Computed values

PBEsol gives Sn8AuNiSb10 (Cmmm) a Debye temperature from elastic constants of 188.0 K.

r²SCAN gives Sr3Ir2Ga4 (C2/m) a Debye temperature from elastic constants of 187.7 K.

PBEsol gives Ru2WV3 (Cmmm) a Debye temperature from elastic constants of 463.6 K.

MACE-MPA-0 (machine-learned potential) predicts that V3Mn3Si2 (Pn-3m) has a Debye temperature from elastic constants of 348.6 K.

PBEsol predicts that Cu2V (I4/mmm) has a Debye temperature from elastic constants of 400.8 K.

r²SCAN predicts that MgGa2Se2Te2 (C2) has a Debye temperature from elastic constants of 213.5 K.

PBEsol gives MgTl2SiSe4 (I-42m) a Debye temperature from elastic constants of 162.8 K.

r²SCAN predicts that AuRh2La2 (P2/m) has a Debye temperature from elastic constants of 160.5 K.

PBEsol gives MoTaHf2Si2 (Pmn21) a Debye temperature from elastic constants of 411.4 K.

PBEsol gives MgZnS2 (Cm) a Debye temperature from elastic constants of 341.4 K.

PBEsol gives NiCaSi2 (Cmcm) a Debye temperature from elastic constants of 495.6 K.

PBEsol gives Ag3Br2Cl2 (P-1) a Debye temperature from elastic constants of 156.8 K.